First-principles data

r2SCAN predicts that Sc3NS2 (P-3m1) has a wavelength (dip in reflectance) of 450 nm and a reflectance (dip in reflectance) of 12 %.

r2SCAN+rVV10 predicts that BaK3Rb2Br6 (No. 12) has a wavelength (dip in reflectance) of 720 nm and a reflectance (dip in reflectance) of 3 %.

r2SCAN gives Zn2Ir4ZrMg (No. 123) a wavelength (dip in reflectance) of 650 nm and a reflectance (dip in reflectance) of 47 %.

r2SCAN gives Al2Cu3Lu (No. 65) a wavelength (dip in reflectance) of 480 nm and a reflectance (dip in reflectance) of 43 %.

r2SCAN+rVV10 gives Th4GeAsSe2 (No. 10) a wavelength (dip in reflectance) of 580 nm and a reflectance (dip in reflectance) of 25 %.

r2SCAN+rVV10 predicts that Y8As3TeSe4 (R-3m) has a wavelength (dip in reflectance) of 610 nm and a reflectance (dip in reflectance) of 9 %.

r2SCAN predicts that Bi2GaZr6 (No. 189) has a wavelength (dip in reflectance) of 500 nm and a reflectance (dip in reflectance) of 39 %.

r2SCAN predicts that Sc3Se2S (No. 71) has a wavelength (dip in reflectance) of 420 nm and a reflectance (dip in reflectance) of 8 %.

r2SCAN gives SmCuPb (P63/mmc) a wavelength (dip in reflectance) of 450 nm and a reflectance (dip in reflectance) of 37 %.

r2SCAN predicts that GaRu3Y4 (No. 123) has a wavelength (dip in reflectance) of 470 nm and a reflectance (dip in reflectance) of 41 %.

r2SCAN predicts that RhCrHf2 (No. 123) has a wavelength (dip in reflectance) of 440 nm and a reflectance (dip in reflectance) of 45 %.

r2SCAN+rVV10 predicts that Bi2Ag2Ca (No. 63) has a wavelength (dip in reflectance) of 490 nm and a reflectance (dip in reflectance) of 38 %.

r2SCAN gives Mg5AuIn (P4/mmm) a wavelength (dip in reflectance) of 540 nm and a reflectance (dip in reflectance) of 68 %.

r2SCAN gives AuSb (No. 194) a wavelength (dip in reflectance) of 400 nm and a reflectance (dip in reflectance) of 56 %.

r2SCAN predicts that AgRhY2C (No. 123) has a wavelength (dip in reflectance) of 600 nm and a reflectance (dip in reflectance) of 43 %.

r2SCAN gives Sr2PtAgIn4 (Amm2) a wavelength (dip in reflectance) of 690 nm and a reflectance (dip in reflectance) of 52 %.